First-principles data

Task: estimate the r²SCAN+rVV10 result for a short-circuited Mo(110)/Hf₀.₅Zr₀.₅O₂(001)/Mo(110) capacitor with a polar Pca2_1 film (8 cation planes thick, ordered alloy, bcc Mo strained to fit the film, abrupt single-domain model, polarization counted from cubic fluorite, with 1/2 O added and 1/2 H added for each outermost cation at its top interface) (remark: not checked against measurements; such voltages were far off in lab checks, mostly with the wrong sign).
Answer: built-in potential at zero displacement field (top minus bottom electron barrier) 0.10 V

Q: What does harmonic transition-state theory on optB88-vdW//rev-vdW-DF2 give for the reaction Rh(CH2CHCH2)(CO)2* → Rh(CH2CHCH2)(CO)* + CO* on Si-terminated MnP-type RhSi(011) (axes b < a < c) precovered with 3.8 CH2CHCH2 per nm² (1.58 nm² cell) (remark: the same calculation in rev-vdW-DF2 missed its lab check on clean surfaces' barriers; the layer has a lower arrangement that the search missed; the layer rearranges into a higher form than its reference, and a lower one may exist; any barrier to entering the layer is left out; may be too fast, as any rise to the separated fragments isn't counted)?
A: The log10 γ (reaction probability per gas-phase collision with the surface, no blocking by the layer, 300 °C) is 0.0.

Task: estimate the G0W0@ωB97X-D3(BJ)//ωB97X-D3(BJ) result for gaseous Al(SiMe3)Cl (name: chloro(trimethylsilyl)aluminium) (remark: not checked against measurements).
Answer: ionisation energy of occupied level 13, counted from the highest, degenerate levels grouped 22.2 eV, ionisation energy of occupied level 14, counted from the highest, degenerate levels grouped 23.1 eV and ionisation energy of occupied level 15, counted from the highest, degenerate levels grouped 24.3 eV

Q: What does HSE06 give for a Ba_Hf-W_Hf pair in monoclinic hafnium oxide (space group P2₁/c) (in its lowest form at each charge) (remark: its two charges lie on unlike sites or axes; not checked against measurements)?
A: The acceptor ionization energy (0/-1) is 3.43 eV, the pressure coefficient of the (0/-1) transition level relative to the valence band maximum is 20 meV/GPa and the pressure coefficient of the (0/-1) transition level relative to the conduction band, as depth below the CBM is -20 meV/GPa.

Q: What does DD-PBE0 on HSE06 geometries give for Mn_Ti in antiferrodistortive strontium titanate (charge 0, spin 3/2, about C1 symmetry, nucleus: Sr with 12 O at 2.67 to 2.88 Å, 3.34 Å from the atom with the most spin, mean of 6 alike) (remark: some of the distortion may be the host's own; its structure isn't quite that of the measured centre; the isotropic part lacks core polarization)?
A: The strontium-87 Fermi-contact hyperfine coupling is -0.41 MHz and the ⁸⁷Sr anisotropic hyperfine coupling b (A∥ = a + 2b) is -0.10 MHz.

Q: What does r²SCAN give for an In atom (with a share of the trapped electrons; neighbours O at 2.13, 2.18, 2.29 and 2.38 Å; nearest metal In at 2.83 Å; 3.25 Å from the defect) at interstitial H (charge -1; as a hydroxyl; nearest metals In at 2.4 Å, Zn at 2.5 Å, In at 2.7 Å, In at 2.9 Å and In at 2.9 Å) in amorphous ternary oxide containing indium and zinc in a mole ratio of 5 to 1 (remark: a learned potential made the glass; it may ionize in a larger cell; metals trap two of the electrons, and in HSE06 such forms are almost never as stable as charge +1)?
A: The s-electron gain inside the atomic sphere vs. the same atom with no defect is 0.13.

Q: What does rev-vdW-DF2 give for the reaction Ni(Me-amd)* → Ni(CH3NC(CH3)NCH2)* + H* on Al-terminated NiAl(100) (Me-amd: N,N'-dimethylacetamidinate) (remark: this method puts whole depositions too far uphill)?
A: The reaction energy with each species adsorbed separately is -0.15 eV.

Task: estimate the HSE06 result for Zn_Al in rhombohedral lanthanum aluminate (space group R3̄c) (in its lowest form at each charge) (remark: rough, as the host's stress is far from linear; the supercell may bias an open shell's anisotropy; not checked against measurements).
Answer: hydrostatic strain-induced shift in formation energy for charge state q = 0 at ΔV/V = +1.5% -173 meV, strain-induced shift in formation energy under +2% in-plane biaxial strain on (001), charge state q = 0 -487 meV, E_form(ε = -1%) − E_form(ε = 0), uniaxial σ ∥ [100], q = 0, lowest-energy orientation 35 meV and E_form(ε = +1%) − E_form(ε = 0), uniaxial σ ∥ [100], q = 0, lowest-energy orientation -48 meV

Q: What does r²SCAN+rVV10 give for the reaction Cl* + AlMe2* → AlMe2Cl (ligand's removal by a reducing agent's fragment; following AlMe2Cl → AlMe2* + Cl*; the grafted Al is bonded to three Rh of the surface) on bare Rh(111) (0.99 nm² cell) (remark: r2SCAN+rVV10's magnetism here may be an artefact)?
A: The R(Al-Cl) in the transition-state geometry, new bond is 2.63 Å, the length of the shortest of 3 scissile Al–Rh bonds in the TS geometry is 2.47 Å, the length of the longest of 3 scissile Al–Rh bonds in the TS geometry is 2.52 Å, the length of the shortest of 3 scissile Cl–Rh bonds in the TS geometry is 2.69 Å, the length of the longest of 3 scissile Cl–Rh bonds in the TS geometry is 4.36 Å and the d(C–Rh) at the TS (bond cleaved) is 2.16 Å.

Q: What does rev-vdW-DF2 give for SiHCl₂ adsorbed on the Si-terminated (101̄2) face of NbSi₂ after preadsorption of 3.9 N(CH₃)₂ species per nm² (1.53 nm² cell) (remark: the surface itself rearranges; the layer rearranges into a higher form than its reference, and a lower one may exist)?
A: The shortest adsorbate-to-substrate Si–Nb bond distance is 2.63 Å, the shortest bond from adsorbate Si to surface Si is 2.91 Å, the maximum Cl-Si bond length within the adsorbate is 2.17 Å and the Si–H bond length in the adsorbate is 1.50 Å.

Q: What does PBEsol on HSE06 geometries give for Cd_Si in zinc-blende Si₀.₅Ge₀.₅ (an ordered alloy, charge 0, spin 1, about C3v symmetry, nucleus: Si with 4 Ge at 2.40 Å, 5.96 Å from the atom with the most spin, mean of 6 alike) (remark: the ground state is unsure; probably depends on the cell's size; the isotropic part lacks core polarization)?
A: The A_iso(²⁹Si) is -2.99 MHz and the A_dip(²⁹Si) (A∥ = A_iso + 2A_dip) is -1.18 MHz.

Q: What does rev-vdW-DF2 give for the reaction MoCp2Cl2* → MoCpCl2* + (Cp)* on Mo(110) precovered with 9.1 NH per nm² (1.75 nm² cell) (remark: this method missed its lab check on clean surfaces' barriers; the layer rearranges into a higher form than its reference, and a lower one may exist; an adsorbed state may be short-lived; the layer has a lower arrangement that the search missed; only an estimate, as no saddle converged)?
A: The intrinsic activation energy of the surface step, from the adsorbed reactant is 0.75 eV.